First-principles data

Within r2SCAN+rVV10, RhAg$_2$SiSe$_5$ (C2/m, #12) is found to have a density of 5.95 g/cm³, an energy above competing phases of 44 meV/atom and a cohesive energy of 3.74 eV/atom.
Pt2Au2ZrO5 (Pm) was studied in r2SCAN meta-GGA, where its density equals 12.12 g/cm³, its energy above competing phases equals 74 meV/atom and its states at Fermi level equals 0.12 per eV per atom.
Zn$_2$GeO$_3$ (P4/nmm, #129) was studied in r2SCAN meta-GGA, where its density equals 5.66 g/cm³, its energy above competing phases equals 304 meV/atom and its cohesive energy equals 3.82 eV/atom.
Within r2SCAN+rVV10, Hf3P4 (Amm2) is found to have a density of 8.96 g/cm³, an energy above competing phases of 63 meV/atom, a cohesive energy of 6.11 eV/atom and a states at Fermi level of 0.18 per eV per atom.
Within r2SCAN+rVV10, BiSn$_2$Nb (C2/m, #12) is found to have a density of 8.68 g/cm³, an energy above competing phases of 68 meV/atom, a cohesive energy of 4.11 eV/atom and a states at Fermi level of 0.49 per eV per atom.
Within r2SCAN meta-GGA, Ru$_2$ZrO$_5$ (P2$_1$/c, #14) is found to have a density of 6.91 g/cm³, an energy above competing phases of 119 meV/atom, a cohesive energy of 6.02 eV/atom and a states at Fermi level of 0.31 per eV per atom.
Within r2SCAN meta-GGA, AgScS2 (P3m1) is found to have a density of 4.31 g/cm³, an energy above competing phases of -4 meV/atom and a cohesive energy of 4.63 eV/atom.
V$_2$Sc$_5$MgLiN$_8$ (P3m1, #156) was studied in r2SCAN meta-GGA, where its density equals 4.30 g/cm³, its energy above competing phases equals 108 meV/atom, its cohesive energy equals 5.82 eV/atom and its states at Fermi level equals 0.10 per eV per atom.
Within GGA-PBEsol, Hf2Co2H (Cmce) is found to have a density of 12.62 g/cm³, an energy above competing phases of 68 meV/atom and a states at Fermi level of 0.77 per eV per atom.
Within r2SCAN meta-GGA, Li2CoNi6Ga3 (I4/mmm) is found to have a density of 7.78 g/cm³, an energy above competing phases of 24 meV/atom, a cohesive energy of 3.96 eV/atom and a states at Fermi level of 0.47 per eV per atom.
In$_2$Ag$_5$La (P2$_1$/m, #11) was studied in r2SCAN meta-GGA, where its density equals 8.89 g/cm³, its energy above competing phases equals 18 meV/atom, its cohesive energy equals 3.13 eV/atom and its states at Fermi level equals 0.42 per eV per atom.
Within r2SCAN meta-GGA, TiCu$_2$O$_5$ (P1, #1) is found to have a density of 4.74 g/cm³, an energy above competing phases of 49 meV/atom, a cohesive energy of 4.92 eV/atom and a states at Fermi level of 0.07 per eV per atom.
TlFeO₂ (R3̄c) was studied in r2SCAN+U, where its density equals 7.52 g/cm³ and its energy above competing phases equals -19 meV/atom.
Within r2SCAN+rVV10, AlScNiS$_4$ (P4/nmm, #129) is found to have a density of 3.53 g/cm³, an energy above competing phases of 186 meV/atom, a cohesive energy of 4.80 eV/atom and a states at Fermi level of 0.15 per eV per atom.
Co2Rh (P63/mmc) was studied in r2SCAN meta-GGA, where its density equals 10.20 g/cm³, its energy above competing phases equals -16 meV/atom, its cohesive energy equals 5.00 eV/atom and its states at Fermi level equals 0.82 per eV per atom.
GeV$_2$S$_5$ (P$\bar{1}$, #2) was studied in r2SCAN+rVV10, where its density equals 3.57 g/cm³, its energy above competing phases equals 125 meV/atom, its cohesive energy equals 4.47 eV/atom and its states at Fermi level equals 0.14 per eV per atom.